DFT results

- monoclinic Cl6 Cs3 Lu1 in P2_1/c, No. 14: DFT-HSE06 theoretical band gap 6.65 eV